We ran HSE06//r2SCAN+rVV10 on the removal of one surface atom as SiF4(g) on H-terminated 4H-SiC(000-1) (one H per top C) with 12.2 H per nm² replaced by F (A = 0.98 nm² per surface cell) (remark: not checked against measurements; a rebuilt layer, which a real surface needn't reach; an upper bound; on the hexagonally stacked one of this polytype's two terraces) and found that its removal energy of the most easily removed site found, with surface species providing any ligands is 8.44 eV.
When the removal of one surface atom as SiF2(g) on (2×1)-reconstructed Si(100) with one Br on every dimer atom after Br→F exchange of 5.1 per nm² (A = 1.18 nm² per surface cell) is calculated with rev-vdW-DF2//r2SCAN+rVV10 (remark: not checked against measurements; an upper bound), the removal energy of the most easily removed site found, with surface species providing any ligands is 4.13 eV.
We ran r2SCAN+rVV10 on the removal of one surface atom as Ge(g) on S-covered Ge(100) at 1.6 S atoms/nm², starting from the clean p(2×2) buckled-dimer surface (A = 1.28 nm² per surface cell) (remark: not checked against measurements; a rebuilt layer, which a real surface needn't reach; an upper bound) and found that its removal energy of the most easily removed site found, with surface species providing any ligands is 4.56 eV.
When the removal of one surface atom as WBr4(g) on initially bare W(110), after adsorbing 10.6 Br per nm² (0.85 nm² cell) is calculated with r2SCAN+rVV10 (remark: not checked against measurements; an upper bound), the removal energy of the most easily removed site found, with surface species providing any ligands is 4.52 eV.
When the removal of one surface atom as Rh(g) on initially unpassivated rhodium (111) surface with iodine adsorbed to an areal density of 1.3 atoms/nm² (A = 0.75 nm² per surface cell) is calculated with RPBE//r2SCAN+rVV10 (remark: not checked against measurements; an upper bound; its electronic state is in doubt; r2SCAN+rVV10's magnetism here may be an artefact), the removal energy of the most easily removed site found, with surface species providing any ligands is 6.02 eV.